First-principles data

The neutral v_Al defect in AlC2Ta2Zr (P63/mmc) (48-atom simulation cell, with respect to the elemental phases) was studied in r2SCAN+D3(BJ)-ATM, where its formation enthalpy equals 3.6 eV.
Within DFT-r2SCAN, the Ga_Mg defect in spinel Mg2O4V (1-in-8 replacement) is found to have a DOS within ~0.4 eV of E_F of 0.310 states/eV per atom, an electron spin polarization in an energy window around E_F of 100 %, a total magnetization of the cell of 5 μB and a maximum atom-resolved spin moment of 1.338 μB.
The neutral v_Mg defect (12-fold site) in Al4CaMg8 (C2/m) (26 atoms/cell) was studied in DFT-HSE06, where its DOS within ~0.4 eV of E_F equals 0.355 states/eV per atom.
Within DFT-r2SCAN, inverse Heusler Mn2RuSn (F-43m) (remark: doubtful: the run may have ended in a false, metastable or unconverged electronic or spin state) is found to have a DOS within ~0.4 eV of E_F of 0.420 states/eV per atom, an electron spin polarization in an energy window around E_F of 19.02 % and a maximum atom-resolved spin moment of 4.001 μB.
Cu2NiSi (100) (I-4m2) (5.4 Å thick film) was studied in r2SCAN+rVV10, where its surface formation energy equals 2.1 J m⁻².
Within DFT-HSE06, the Sr_Ba defect (site 2 of 2) in Ba3BiHf2O9 (P-3) (1-in-9 replacement) (remark: doubtful: the average over energy may be far from the value at the Fermi level itself, and can even change the other way) is found to have a DOS within ~0.4 eV of E_F of 0.180 states/eV per atom.
Ga3MgPt3 (10-11) (R-3) (11.0 Å thick film) was studied in HISS, where its work function φ equals 4.6 eV.
A 2D sheet of S2Se2SnV (P2/m) (N = 2 layers) was studied in PBEsol+DMFT, where its largest long-lived d-shell local moment in the paramagnetic state equals 0.783 μB and its max. d-shell μ_inst equals 1.915 μB.
Ga2TiZr2 (C2/m) was studied in DFT-r2SCAN, where its lattice parameter a equals 6.965 Å, its unit-cell parameter b equals 8.390 Å and its lattice parameter c equals 3.932 Å.
GeNb2Ti (Cmcm) was studied in DFT (LDA) (remark: doubtful: it includes the strain energy of another functional's geometry), where its alloy formation enthalpy from the Cmcm parent compounds Ti3Ge and Nb3Ge equals 46.56 meV per atom.
Within r2SCAN+SOC, the P_S defect in Nb5S4 (I4/m) (1-in-12 replacement) (remark: doubtful: it includes the strain energy of another functional's geometry) is found to have a substitutional energy of 0.2 eV.
The As_Se defect in ordered CaSe0.25Te0.75 (Cmmm) (1-in-4 replacement) was studied in DFT-HSE06, where its calculated maximum gap around the Fermi energy equals 1.985 eV and its calculated HOMO-LUMO gap equals 0.000 eV.
AuMgPdY (F-43m) was studied in DFT-PBEsol (remark: without LO-TO splitting), where its top zone-centre optical mode equals 226 cm-1.
Within DFT-PBEsol, Ge2LaPd (Cmcm) is found to have a DOS within ~0.2 eV of E_F of 0.395 states/eV per atom, a shear modulus (VRH average) of 43.40 GPa, a modulus of elasticity (Hill average) of 113.9 GPa, a ν_H of 0.312, a longitudinal acoustic velocity (polycrystalline average) of 4.492 km/s and a speed of sound (shear waves, polycrystal) of 2.346 km/s.
The (10-10) surface of Mn2Co3Ge (P-3m1) (10.4 Å film) was studied in DFT-PBEsol, where its DOS within ~0.2 eV of E_F equals 0.768 states/eV per atom, its electron spin polarization in an energy window around E_F equals 42.00 % and its maximum atom-resolved spin moment equals 3.558 μB.
Within DFT-r2SCAN, the neutral v_N defect (next to 3 Ca and 3 Sn) in Ca4GeN8Sn3 (R-3m) (32 atoms/cell) is found to have an average nearest-neighbor outward relaxation at the defect site of 0.002 Å and a largest atomic shift in the host crystal of 0.050 Å.
Within DFT-r2SCAN, NiO4V (001) (C2/m) (12.0 Å thick film) is found to have a DOS within ~0.2 eV of E_F of 0.177 states/eV per atom, an electron spin polarization in an energy window around E_F of 86.95 % and a maximum atom-resolved spin moment of 0.972 μB.
Co2Fe2NiPt (P-3m1) was studied in DFT-HSE06, where its DOS within ~0.2 eV of E_F equals 0.220 states/eV per atom, its electron spin polarization in an energy window around E_F equals -13.86 % and its maximum atom-resolved spin moment equals 3.320 μB.
Within r2SCAN+D3(BJ), a sheet of ZrTiSe2Te2 (Pm) (2 layers) is found to have a DOS within ~0.2 eV of E_F of 0.212 states/eV per atom.
Fe3InPb2 (Cmmm) was studied in PET-OMat-S (machine-learned potential), where its K_0 equals 72 GPa.
AsCoNb (Pnma) was studied in DFT-HSE06, where its calculated band gap equals 0.0 eV.
The (100) surface of SrIrSi (P4/nmm) (10.2 Å film) was studied in HSEsol (remark: doubtful: it includes the strain energy of another functional's geometry), where its surface formation energy equals 1.3 J m⁻².
Ba2O4Ta (001) (I4/mmm) (6.6 Å thick film) was studied in DFT-PBEsol, where its surface formation energy equals 0.5 J m⁻².
Within r2SCAN+SOC, a neutral Sr interstitial in SrCu3Ge2 (P63/mmc) (36-atom cell) is found to have a DOS within ~0.4 eV of E_F of 0.367 states/eV per atom.
LuZn12 (C2/m) was studied in r2SCAN+D3(BJ)-ATM, where its DOS within ~0.4 eV of E_F equals 0.199 states/eV per atom.
When bulk In0.5Ga0.5Sb (alloy, F-43m) is measured, the band gap is 0.34 eV. ordered In0.5Ga0.5Sb (110) (Pmc21) (11.6 Å thick film) was studied in DFT-HSE06, where its calculated E_g^dir equals 1.207 eV.
The Cd_Al defect in Al2CTa3 (P4132) (1-in-8 replacement) was studied in DFT-PBEsol, where its calculated HOMO-LUMO gap equals 0.000 eV.
ScCuSnS3 (Cmc21) was studied in MACE-MPA-0 (machine-learned potential) (remark: without LO-TO splitting), where its top zone-centre optical mode equals 285 cm-1.
LiW15 (R-3m) (two solute atoms far from each other) was studied in r2SCAN+SOC, where its DOS within ~0.4 eV of E_F equals 0.411 states/eV per atom.
Fr2Te3Zn2 (010) (C2/m) (4.5 Å thick film) was studied in DFT-r2SCAN (remark: doubtful: the cells may differ in a second way, such as a distortion that only some of them made, so their differences needn't come from the stated change), where its surface formation energy equals 0.1 J m⁻².
Within DFT-r2SCAN, Br6MnV2 (C2/m) (remark: not the ground state) is found to have a calculated maximum gap around the Fermi energy of 1.600 eV and a calculated HOMO-LUMO gap of 1.600 eV.
As2EuRu2 (101) (I4/mmm) (7.7 Å thick film) was studied in DFT-PBEsol, where its net magnetic moment μ equals 1.4 μ_B/atom.